{"compound": "a-SiO2 with a surface OH coverage of 4.1 per nm²", "system": "(cyclopentadienyl)tris(dimethylamido)hafnium adsorbed on a full inhibitor layer of CF3COOH (bound by CF3COOH + OH* → C2O2F3* + H2O; 3.4 per nm²), less one molecule per cell,, supercell area of 1.45 nm²", "method": "transition-state theory on r2SCAN+rVV10", "remark": "not checked against measurements; one patch of a glass that a learned potential made; the slab has a lower form; with estimated vibrations", "Arrhenius activation energy of molecular desorption (250 °C) [eV]": 0.69, "log10 of the prefactor of molecular desorption in s⁻¹ (250 °C)": 19.1, "log10 of the rate constant of molecular desorption in s⁻¹ (150 °C)": 10.9, "log10 of the rate constant of molecular desorption in s⁻¹ (250 °C)": 12.5}
{"compound": "pristine W(110)", "system": "MoOF4 adsorbed on a full inhibitor layer of butanethiol (bound by BuSH → C4H9S* + ½ H2; 6.1 per nm²), supercell area of 1.48 nm²", "method": "transition-state theory on rev-vdW-DF2//r2SCAN+rVV10", "remark": "not checked against measurements; the adsorbed precursor is ionized, so this holds only at about one per cell; with estimated vibrations", "Arrhenius activation energy of molecular desorption (400 °C) [eV]": 0.91, "log10 of the rate constant of molecular desorption in s⁻¹ (250 °C)": 7.1, "log10 of the rate constant of molecular desorption in s⁻¹ (400 °C)": 9.1, "log10 of the rate constant of molecular desorption in s⁻¹ (550 °C)": 10.3}
{"compound": "a-HfO2 with a surface OH coverage of 6.7 per nm²", "system": "tetrakis(dimethylamido)hafnium adsorbed on a full inhibitor layer of butyltrihydroxysilane (bound by Si(nBu)(OH)3 + OH* → SiC4H11O3* + H2O; 4.2 per nm²), less one molecule per cell,, supercell area of 1.19 nm²", "method": "transition-state theory on rev-vdW-DF2//r2SCAN+rVV10", "remark": "not checked against measurements; one patch of a glass that a learned potential made; the reference layer relaxed to a lower form; with estimated vibrations", "Arrhenius activation energy of molecular desorption (250 °C) [eV]": 0.77, "log10 of the rate constant of molecular desorption in s⁻¹ (150 °C)": 9.9, "log10 of the rate constant of molecular desorption in s⁻¹ (250 °C)": 11.7, "log10 of the rate constant of molecular desorption in s⁻¹ (350 °C)": 12.9}
{"compound": "pristine Ru(10-10)", "system": "tetrakis(dimethylamido)hafnium adsorbed on a full inhibitor layer of aniline (bound by aniline → C6H6N* + ½ H2; 3.3 per nm²), supercell area of 0.92 nm²", "method": "transition-state theory on optB88-vdW//r2SCAN+rVV10", "remark": "not checked against measurements; crowded by its periodic images; its electronic state is in doubt; r2SCAN+rVV10's magnetism here may be an artefact; with estimated vibrations", "Arrhenius activation energy of molecular desorption (250 °C) [eV]": 1.12, "log10 of the rate constant of molecular desorption in s⁻¹ (150 °C)": 5.7, "log10 of the rate constant of molecular desorption in s⁻¹ (250 °C)": 8.3, "log10 of the rate constant of molecular desorption in s⁻¹ (350 °C)": 10.0}